Computed values

a two-atom system of uncharged Sb and Re in free space (lowest electronic state found, head-on collision, vs. center-of-mass energy) was studied in scalar-relativistic ωB97M-V (remark: not checked against measurements; lacks spin-orbit coupling, which matters here), where its minimum approach distance at an energy of 1 eV equals 2.032 Å, its minimum approach distance at an energy of 3 eV equals 1.935 Å, its minimum approach distance at an energy of 10 eV equals 1.764 Å, its minimum approach distance at an energy of 30 eV equals 1.547 Å and its minimum approach distance at an energy of 100 eV equals 1.256 Å.
An O atom (bonded to 1 In, 1 Ga and 1 Zn; to 2 In, 1 Ga and 1 Zn without the defect; 2.99 Å from the defect) at interstitial H (charge -1; as a hydroxyl; nearest metals Ga at 2.3 Å, Ga at 2.5 Å, Zn at 2.8 Å, In at 2.9 Å and In at 3.0 Å) in amorphous InGaZnO4 was studied in LAK on r²SCAN geometries (remark: such values missed their lab check; a learned potential made the glass; it may ionize in a larger cell; metals trap two of the electrons, and in HSE06 such forms are almost never as stable as charge +1; includes a lasting rearrangement of the glass), where its ¹⁷O quadrupolar coupling constant C_Q equals 4.45 MHz.
cubic GaAs (space group F$\bar{4}$3m) (under (001)[110] shear, all other stress components relaxed) was studied in r²SCAN, where its Cauchy shear stress τ under 21% shear deformation equals 10.3 GPa, its Cauchy shear stress τ under 24.5% shear deformation equals 11.2 GPa, its Cauchy shear stress τ under 28% shear deformation equals 11.6 GPa, its Cauchy shear stress τ under 31.5% shear deformation equals 11.5 GPa and its Cauchy shear stress τ under 35% shear deformation equals 8.72 GPa.
Within RPBE//r²SCAN+rVV10, the reaction PhCOOH → C7H5O2* + H* (by C-H scission; PhCOOH = benzoic acid) on pristine W(110) (surface cell area 1.13 nm²) (remark: r2SCAN+rVV10 missed its lab check on barriers) is found to have an activation energy E$_a$ referenced to the adsorbed state of 0.97 eV and a transition-state energy referenced to the reactants at infinite separation of -0.51 eV.
A C atom (bonded to H, N and 2 C; one of 2 alike) of intact adsorbed SiH3(NiPr2) on clean Si(100)-p(2×2) surface with asymmetric dimers (0.85 nm⁻² coverage) was studied in HSE06 ΔSCF on r²SCAN+rVV10 geometries (remark: its lab check passed, but had no case like this; at best metastable, as a reacted form is lower), where its C 1s binding energy (referenced to the vacuum level of the adsorbate-free surface, calibrated to one measured line) equals 291.18 eV.
t-phase Hf$_{0.5}$Zr$_{0.5}$O$_2$ (space group P42/nmc) (epitaxially strained to the (101) plane of the polar phase at -3% biaxial strain, in its own lowest-energy orientation, single Hf$_{16}$Zr$_{16}$O$_{64}$ SQS) was studied in LDA (remark: the same calculation in r2SCAN+rVV10 missed its lab check; functionals disagree widely), where its tr(ε^S)/3 (static, relative) equals 34.1, its strain-clamped static relative permittivity normal to the film, c axis at about 45° to the normal equals 37.9, its smallest principal value of ε$_r$^S (static) equals 18.3, its second-largest principal static permittivity at constant strain equals 35.5 and its maximum principal static dielectric constant, strain-clamped equals 48.6.
the product complex of the gas-phase ligand exchange Nb(CH3O)5 + SiH2Cl2 → Nb(CH3O)4Cl + SiH2ClOCH3 (singlet) was studied in r²SCAN-D4//ωB97X-D3(BJ) (remark: not checked against measurements), where its enthalpy relative to the separated reactants at 298 K equals -111.8 kJ mol⁻¹.
the reaction N2* → 2 N* on Si-terminated ZrSi2(021) (axes c < a < b) was studied in rev-vdW-DF2 (remark: not checked against measurements), where its reaction energy E$_{rxn}$, non-interacting separate adsorbates equals -2.09 eV.
Within RPBE ΔSCF on r²SCAN+rVV10 geometries, a Hf atom (bonded to 3 N and 5 C) of intact adsorbed HfCp(NMe2)3 on bare Mo(110) surface (0.89 nm⁻² coverage) (remark: its lab check passed, but had no case like this; its calibration, in a metal, may not carry over; less sure for a transition metal in a compound) is found to have a Hf 4f7/2 core-electron binding energy (CEBE) from E$_F$ on a scale anchored to one measured line of 15.65 eV.
An O atom (bonded to 3 Hf at 2.02 to 2.17 Å; 4.4 Å into the monoclinic HfO2(010) from the electrode's outer plane) in a stack of monoclinic HfO2(010) between Mo(110) electrodes was studied in r²SCAN ΔSCF (remark: atoms' shifts narrowly missed their lab check; one small model of the interface; the shift's zero is unsure by a few tenths of an eV), where its ΔBE(O 1s) vs. the mean in monoclinic HfO$_2$(010) at 3–5.5 Å from the metal equals -0.37 eV.
Within rev-vdW-DF2, Mo in place of one Al atom in the top plane of the Al-terminated RuAl(100) surface (remark: magnetic, but relaxed without spin) is found to have a Δz of Mo from the topmost clean-surface atoms (positive outward) of 0.03 Å, a shift of Mo from its lattice site of 0.03 Å, a nearest-neighbor Mo–Ru distance of 2.45 Å, a nearest-neighbor Mo–Al distance of 2.89 Å, a Bader net atomic charge Q(Mo) of 0.39 e and a maximum displacement of the host atoms of 0.08 Å.
The recoil ejection of O from the surface of initially bare TiN(100), then modified (N replaced by 2 O: 1.4 per nm²) (outermost O coordinated to 1 Ti of the surface, one run after a 8.362 eV kick straight out along the normal, lateral cell area 0.71 nm², 0 K) was studied in r²SCAN molecular dynamics, where its sphere-integrated magnetic moment on the O after 5.7 fs equals 0.00 μ_B, its sphere-integrated magnetic moment on the O after 13.02 fs equals 0.88 μ_B, its sphere-integrated magnetic moment on the O after 20.68 fs equals 1.00 μ_B, its sphere-integrated magnetic moment on the O after 32.07 fs equals 1.13 μ_B, its sphere-integrated magnetic moment on the O after 46.01 fs equals 1.21 μ_B and its sphere-integrated magnetic moment on the O after 59.14 fs equals 1.24 μ_B.
Within r²SCAN on r²SCAN+rVV10 geometries, an unsupported 6-cation-layer Hf$_{0.5}$Zr$_{0.5}$O$_2$ (110) slab cleaved from the tetragonal P42/nmc phase (indices based on a 3.6 × 3.6 × 5.2 Å unit cell, layered Hf/Zr ordering, 1 adsorbed HCl per face, 26 Å² surface cell) (remark: not checked against measurements; it may have no barrier to the lower form; sensitive to the arrangement of H; only metastable) is found to have a magnitude of the vacuum-level step across the film of 0.01 eV.
gas-phase Br⁺ formation via e⁻ + NBr → N + Br⁺ + 2e⁻ was studied in PBE0-D3(BJ)//ωB97X-D3(BJ) (remark: not checked against measurements), where its thermodynamic threshold energy at 0 K equals 14.12 eV.
An O atom (bonded to 3 Ga and 1 Zn; to 3 Ga without the defect; 2.61 Å from the defect) at an O vacancy holding one H (charge +1; as H on metal; the missing O was bonded to 2 Ga and 1 Zn; nearest metals Ga at 1.8 Å, Zn at 2.0 Å, Ga at 2.5 Å, Zn at 3.1 Å and Ga at 3.3 Å) in amorphous Ga-Zn-O with Ga:Zn = 2:1 was studied in LAK on r²SCAN geometries (remark: such values missed their lab check; a learned potential made the glass), where its ¹⁷O quadrupolar coupling constant C_Q equals 3.09 MHz.
Within ωB97X-D3(BJ), gaseous Zn(allyl)Cl (name: (allyl)chlorozinc) is found to have a center-to-ligand d$_{min}$(Zn–C) of 1.941 Å, a longest Zn–C distance from the central atom to a ligand of 3.739 Å, an interatomic distance d(Zn-Cl) of 2.106 Å and a Cl-Zn-allyl angle of 153 degrees.
Within r²SCAN, Al substituting for Hf in amorphous Hf$_{41}$Si$_{11}$N$_{48}$ (site-averaged) (remark: not checked against measurements; a learned potential made the glass; some hops differ from the host atom's; sites were chosen for an easy hop of the host's atom) is found to have a binding energy with an adjacent hafnium vacancy, positive when binding is favorable of -0.29 eV.
MoBr$_4$* + H* → MoBr$_3$* + HBr* on Si-terminated Mo$_3$Si(110) was studied in harmonic transition-state theory on RPBE//rev-vdW-DF2 (remark: probably too high; only an estimate, as no saddle converged), where its log10 of the forward reaction rate per site in s⁻¹ at unit coverages and 200 °C equals 5.5, its log10 of the forward reaction rate per site in s⁻¹ at unit coverages and 300 °C equals 7.2, its log10 of the forward reaction rate per site in s⁻¹ at unit coverages and 400 °C equals 8.5 and its common logarithm of the rate constant of the back reaction in s⁻¹ per site, at 300 °C and unit coverages equals 8.9.
Within rev-vdW-DF2//r²SCAN+rVV10, the reaction Si3H8(g) → Si2H5* + SiH3* (dissociative adsorption) at the two atoms of one dimer (bare Ge and bare Ge) on Cl/Ge(001)-(2×1), Cl-covered everywhere but the reaction site (2.56 nm² supercell) (remark: not checked against measurements; one fragment hasn't reached its own site; other bonds change too) is found to have an overall reaction energy, from the separated reactants to the product of -0.57 eV.
Within r²SCAN, an In atom (bonded to 6 O; 2.81 Å from the defect) at interstitial H (charge +1; as a hydroxyl; nearest metals Zn at 2.4 Å, Zn at 2.6 Å, In at 2.6 Å, In at 2.8 Å and In at 3.0 Å) in amorphous In-Zn-O with In:Zn = 1:1 (remark: such values missed their lab check, which had only other elements; a learned potential made the glass) is found to have a QCC C_Q for In-115 of -150 MHz and an electric-field-gradient (EFG) asymmetry η of 0.49.
Within RPBE-D3//r²SCAN+rVV10, atomic H adsorbed on α-cristobalite SiO2(101) with 4.9 OCH3 per nm² (coverage 0.61 per nm²) (remark: not checked against measurements; at best metastable, as a reacted form is lower in r2SCAN+rVV10) is found to have an electronic adsorption energy ΔE$_{ads}$, exothermic negative of -0.05 eV and an adsorption energy E$_{ads}$, with ½ E(H$_2$) as the adsorbate reference of 2.24 eV.
Within HSE06, the H$_{\mathrm{i}}$ defect in rutile TiO$_2$ (charge 0, spin 1/2, about C1 symmetry, nucleus: Ti with 6 O at 1.88 to 2.02 Å, 2.83 Å from the atom with the most spin) is found to have a site spin magnetisation (Voronoi-cell integration) of 0.105 electrons, a s-orbital spin population in the atom's PAW sphere of 0.002 electrons, a p-projected spin magnetization within the atom's PAW sphere of 0.001 electrons and an integrated d spin density inside the atomic PAW sphere of 0.105 electrons.
Within HSE06, interstitial H in amorphous Ga2O3 (Fermi level at the conduction band minimum, against ½H2) (remark: a learned potential made the glass; not checked against measurements) is found to have a spread (σ) between samples of the formation energy at the lowest-energy site, charge state +1 of 0.17 eV and an inter-sample SD of ΔE$_f$ at the energetically preferred site in the -1 charge state (only the hydride included in the -1 state) of 0.25 eV.
The Sn$_{\mathrm{C}}$ defect in 4H-SiC (4H, hexagonal carbon site, +2 charge state, electron-phonon scattering neglected, isotropic average) was studied in r²SCAN + T-matrix and Boltzmann transport (remark: this method missed its lab check on dopants that give free carriers; the defect's scattering is probably a little low; rough, as its electronic state depends on the k-points), where its lattice thermal conductivity κ$_L$ (300 K, 1e17 defects/cm³) equals 423 W m⁻¹ K⁻¹, its phonon thermal conductivity at 300 K and a defect density of 1 × 10¹⁸ cm⁻³ equals 385 W m⁻¹ K⁻¹, its 300 K lattice thermal conductivity at a defect density of 1E19 cm-3 equals 257 W m⁻¹ K⁻¹ and its lattice thermal conductivity κ$_L$ (300 K, 1e20 defects/cm³) equals 104 W m⁻¹ K⁻¹.
Within r²SCAN+rVV10 on rescaled rev-vdW-DF2 geometries, the Br_Pd defect 4.5 Å below the Pd(111) surface (remark: the same calculation in rev-vdW-DF2 missed its lab check on pure metals) is found to have a substitution energy of Br for Pd (Br referenced to gas-phase HBr minus ½ H$_2$, Pd to solid Pd) of 1.60 eV.
Te-doped polar orthorhombic HfO$_2$ (Pca2₁) with Te on 6.25% of cation sites (fully relaxed (zero stress), one Hf$_{30}$Te$_2$O$_{64}$ SQS realization, single ferroelectric domain, Voigt axes 1 ∥ long lattice vector and 3 ∥ P counted from fluorite) was studied in HSE06 (remark: not checked against measurements), where its elastic stiffness C$_{44}$ equals 97 GPa, its elastic stiffness C$_{55}$ equals 90 GPa and its elastic stiffness C$_{66}$ equals 126 GPa.
Within rev-vdW-DF2//r²SCAN+rVV10, HfCl$_4$ on β-Si$_3$N$_4$(0001) with 6.0 F and 6.0 NH per nm² (non-dissociative adsorption, θ = 0.67 nm⁻²) (remark: not checked against measurements) is found to have an electronic adsorption energy ΔE$_{ads}$, exothermic negative of -0.49 eV.
Within HSE06 on r²SCAN geometries, an O atom (bonded to 1 In, 1 Ga and 1 Zn; 3.55 Å from the defect) at an O vacancy (charge +2; the missing O was bonded to 2 In and 2 Zn; nearest metals Zn at 2.2 Å, Zn at 2.4 Å, In at 2.5 Å, In at 2.7 Å and Ga at 2.9 Å) in amorphous In-Ga-Zn oxide (In:Ga:Zn = 2:1:1) (remark: such values missed their lab check; a learned potential made the glass; includes a lasting rearrangement of the glass) is found to have a ¹⁷O quadrupolar coupling constant C_Q of 5.85 MHz.
the reaction 17 NiSi(s) + Ni(CH2CHCH2)Cp(g) → 9 Ni2Si(s) + 8 SiC(s) + 5 H2(g) was studied in RPBE//rev-vdW-DF2 (remark: this method missed its lab check, putting depositions too far uphill), where its reaction energy (electronic) equals -1.29 eV, its Δ$_r$G at 200 °C, p$_i$ = 1 bar for every gas equals -4.03 eV, its Δ$_r$G at 300 °C, p$_i$ = 1 bar for every gas equals -4.41 eV and its Δ$_r$G at 400 °C, p$_i$ = 1 bar for every gas equals -4.77 eV.
regular O site near the interface between amorphous In$_2$O$_3$ and amorphous HfO$_2$ on top of it (4.2 Å into the amorphous In2O3 from interface 2, total charge +1, reaction: O-H → H on another O, sought towards the channel's middle) was studied in HISS + transition-state theory with a kT/h prefactor (remark: one path at one site in one model; an end point may not be fully relaxed; may include a change elsewhere in the stack; not checked against measurements), where its log10(k$_{reverse}$ [s⁻¹]) at 125 °C, incl. ZPE equals 8.7 and its log10(k$_{reverse}$ [s⁻¹]) at 400 °C, incl. ZPE equals 10.7.
antipolar orthorhombic (Pbca) Hf0.5Zr0.5O2 with Sc on 6.25% of the cation sites and compensating vacancies on 1.56% of the O sites (stress-free, one quasi-random Hf15Zr15Sc2O63 cell) was studied in r²SCAN+rVV10, where its V per cation equals 33.29 Å³.
Al- and Ta-codoped o-Hf$_{0.5}$Zr$_{0.5}$O$_2$ (Pca2₁), Al at 12.5% and Ta at 12.5% of the cation sublattice (fully relaxed (zero stress), one Hf$_{12}$Zr$_{12}$Al$_4$Ta$_4$O$_{64}$ SQS realization, single ferroelectric domain, Voigt axes 1 ∥ long lattice vector and 3 ∥ P counted from fluorite) was studied in r²SCAN+rVV10 (remark: not checked against measurements; functionals disagree widely), where its piezoelectric stress constant e33 equals -2.08 C/m2.